Calculated properties

compound & symmetry & functional & fraction of hole scattering due to polar phonons in the pure crystal at 600 K [%] & AMSET p-type PF_best/PF_worst at 600 K and the optimal doping for the best axis & AMSET best-axis power factor S²σ at optimal hole doping at 600 K [μW/(cm K²)] & AMSET-predicted p-type electrical conductivity at a carrier density of 10¹⁹ cm⁻³ and T = 600 K [S/cm] & AMSET carrier mobility at a p-type doping level of 10¹⁹ cm⁻³ and T = 600 K [cm²/Vs] \\
\hline
ZnCdGe2P4 & I-4 & AMSET without the carriers' screening of phonons (r2SCAN's bands fitted to HSE06's, with spin-orbit coupling) & 88 & 1.0 & 52.2 & 88 & 55 \\
Cd2Si2AsP3 & C2 & AMSET without the carriers' screening of phonons (r2SCAN's bands fitted to HSE06's, with spin-orbit coupling) & 93 & 2.2 & 33.6 & 60 & 38 \\
Ga4GeAs2Te & I-42m & AMSET without the carriers' screening of phonons (r2SCAN's bands fitted to HSE06's, with spin-orbit coupling) & 87 & 1.1 & 34.4 & 159 & 99 \\
Sn2SiTe6 & C2/c & AMSET without the carriers' screening of phonons (r2SCAN's bands fitted to HSE06's, with spin-orbit coupling) & 83 & 2.4 & 4.4 & 19 & 12 \\